amorphous SiO$_{2}$ surface carrying 4.1 × 10¹⁴ OH/cm², band of the Si-O stretch of OH bonded to Si (mixed with the bend of OH bonded to Si; motion of the slab's own bonds; the higher in wavenumber of 2 such; one mode per cell) at the reacting site after the step O-H* + Si(nPr)Cl3 → O-Si(nPr)Cl2* + HCl, A$_{cell}$ = 1.5 nm² | rev-vdW-DF2 (remark: not checked against measurements; one small patch, and a learned potential made the glass; the product may have lower forms) | infrared band strength per cell for out-of-plane polarisation: 2.4 km/mol